When intermetallic MnGaIn (Amm2) is calculated with r2SCAN, the density of states within about 0.4 eV of the Fermi level is 0.492 states/eV per atom, the spin polarisation near the Fermi level is -21.15 % and the largest spin moment on one atom is 3.502 μB.
When a (10-10)-oriented surface of intermetallic V<sub>5</sub>Cr (P6<sub>3</sub>/mmc) (slab thickness = 12.8 Å) is calculated with r2SCAN, the mean distance to the nearest neighbour is 2.461 Å, the distance between the film's outermost nuclei is 11.63 Å and the shortest distance between two atoms is 2.270 Å.
We ran HSE06 on a film with its surfaces parallel to the (110) planes of intermetallic Ru<sub>2</sub>Rh<sub>2</sub>NiAl<sub>5</sub> (thickness ≈ 8 Å, Cu substituted for the outermost Ru) and found that its theoretical band gap is 0.00 eV.
We ran LDA on intermetallic HfNbAg (P4/nmm) (remark: doubtful: it includes the strain energy of another functional's geometry) and found that its energy of formation is -0.09 eV/atom.
We ran r2SCAN+D3(BJ) on a Bi<sub>Te</sub> center in ordered W<sub>0.75</sub>Mo<sub>0.25</sub>S<sub>1.75</sub>Te<sub>0.25</sub> (P3m1) (1/4 substitution) and found that its substitution energy is 1.36 eV.
When platinum cadmium silicide (Pt<sub>5</sub>CdSi) (P4/mmm) is calculated with r2SCAN+rVV10+SOC, the volume is 15.6 Å³/atom.
When titanium niobium germanide (TiNb<sub>2</sub>Ge<sub>2</sub>) (P4/mbm) is calculated with PET-OMAD-S (machine-learned potential), the energy of formation is -0.61 eV/atom.
We ran LDA on the (010) surface of HfTiSi (Pnma) (9.1 Å film) and found that its work function is 3.97 eV.
When thallium mercury selenide (Tl<sub>2</sub>HgSe<sub>2</sub>) (Pbam) is calculated with HSE06, the volume is 33.6 Å³/atom.
When a (11-20)-oriented surface of rubidium potassium cadmium phosphide (Rb<sub>2</sub>K<sub>2</sub>CdP<sub>2</sub>) (R-3m) (slab thickness = 5.8 Å) is calculated with r2SCAN, the ionization energy is 1.90 eV.
We ran r2SCAN on ordered K<sub>0.5</sub>Rb<sub>0.5</sub>LiTe (P4mm) and found that its bulk modulus is 20 GPa.
When a neutral Pt<sub>Co</sub> center in intermetallic TiCoPtAl (R3m) (32-atom supercell, referenced to the pure elements) is calculated with SevenNet-l3i5 (machine-learned potential), the defect formation energy is -0.45 eV.
When a Te<sub>Se</sub> center in Y<sub>8</sub>SiSe<sub>3</sub>S<sub>4</sub> (R-3m) (1/6 substitution) is calculated with r2SCAN, the lattice constant a is 8.059 Å, the lattice constant c is 19.70 Å, the mean distance from the doped site to its 6 nearest neighbours is 3.026 Å and the change in volume per atom is 1.467 %.
We ran LDA on a Ge<sub>As</sub> center in strontium arsenide (Sr<sub>3</sub>As<sub>2</sub>) (C2/m) (1/14 substitution) (remark: doubtful: the moment doesn't fit the electron count, so bands are partly filled on this k-mesh) and found that its net spin moment of the cell is 1.145 μB and its largest spin moment on one atom is 0.454 μB.
We ran r2SCAN+D3(BJ) on a sheet of ZrSn2Se6 (R-3) (2 layers) and found that its theoretical band gap is 0.63 eV.
When lithium barium silver phosphide (LiBa<sub>2</sub>AgP<sub>2</sub>) (P-6m2) is calculated with PBEsol, the volume is 24.8 Å³/atom.
When a neutral V<sub>Sc</sub> center in scandium gallium oxide (Sc<sub>6</sub>Ga<sub>2</sub>O) (Fm-3m) (36-atom simulation cell) is calculated with r2SCAN+D3(BJ), the density of states within about 0.4 eV of the Fermi level is 0.923 states/eV per atom.
We ran r2SCAN on a (110)-oriented surface of intermetallic Ir<sub>5</sub>Rh (Amm2) (slab thickness = 5.8 Å) and found that its work function is 5.05 eV.
We ran r2SCAN on a neutral Si<sub>Co</sub> center (next to 4 Co, 4 Ir and 5 Si) in iridium cobalt silicide (IrCo<sub>3</sub>Si<sub>2</sub>) (Pmc2<sub>1</sub>) (24-atom supercell, referenced to the pure elements) and found that its defect formation energy is 0.43 eV.
When a Zn<sub>Al</sub> center in aluminum carbide (Al<sub>2</sub>C) (P6<sub>3</sub>/mmc) (1/36 substitution) is calculated with r2SCAN, the substitution energy is 1.23 eV.
When gallium aluminum nitride (Ga<sub>5</sub>Al<sub>2</sub>N<sub>7</sub>) (Imm2) is calculated with vdW-DF-cx, the theoretical widest gap near the Fermi level is 2.192 eV and the theoretical gap between filled and empty levels is 2.192 eV.
We ran HSE06 on the (11-20) surface of Mg2Cd3SSe4 (R3m) (4.2 Å film) and found that its theoretical band gap is 3.29 eV.
We ran PBEsol on a (001)-oriented surface of intermetallic Co<sub>2</sub>Pt<sub>4</sub>Ni<sub>3</sub> (C2/m) (slab thickness = 12.8 Å) and found that its work function is 5.30 eV.
When a Hf<sub>Sc</sub> center in intermetallic ScCuIn (P6<sub>3</sub>/mmc) (1/12 substitution) is calculated with PBEsol, the substitution energy is 0.52 eV.
We ran PBEsol on a (001)-oriented surface of barium iridium silicide (BaIr<sub>4</sub>Si<sub>4</sub>) (I4/m) (slab thickness = 6.1 Å) and found that its work function is 4.50 eV.
We ran r2SCAN+rVV10+SOC on the (11-20) surface of Pb2STe (R3m) (12.8 Å film) (remark: doubtful: it includes the strain energy of another functional's geometry) and found that its surface energy is 0.39 J/m2.
We ran TASK on a (11-20)-oriented surface of potassium gadolinium telluride (KGdTe<sub>2</sub>) (R-3m) (slab thickness = 8.9 Å) and found that its net moment is 1.75 μB/atom.
When intermetallic Sc<sub>2</sub>CuAuGa<sub>2</sub> (Pmc2<sub>1</sub>) is calculated with LDA (remark: doubtful: it includes the strain energy of another functional's geometry), the energy of mixing from ScCuGa and ScAuGa in the Pnma structure is 2.19 meV/atom.
We ran LDA on intermetallic HfPdNi (I4mm) and found that its density of states within about 0.2 eV of the Fermi level is 0.704 states/eV per atom and its mean Fermi velocity is 3.557 10⁵ m/s.
We ran r2SCAN on a neutral Pd-on-V antisite in VPd2NiGe2 (P-4m2) (24-atom cell) and found that its density of states within about 0.4 eV of the Fermi level is 0.538 states/eV per atom, its spin polarisation near the Fermi level is -12.18 %, its net spin moment of the cell is 9.18 μB and its largest spin moment on one atom is 2.108 μB.
When a neutral V<sub>Ni</sub> center in strontium nickel germanide (SrNi<sub>2</sub>Ge) (P6<sub>3</sub>/mmc) (32-atom supercell, referenced to the pure elements) is calculated with PBEsol, the defect formation energy is 0.65 eV.
When intermetallic Fe<sub>7</sub>Co<sub>5</sub>Ni<sub>2</sub> (P4/mmm) is calculated with LDA, the density of states within about 0.4 eV of the Fermi level is 1.226 states/eV per atom, the spin polarisation near the Fermi level is -72.27 % and the largest spin moment on one atom is 2.662 μB.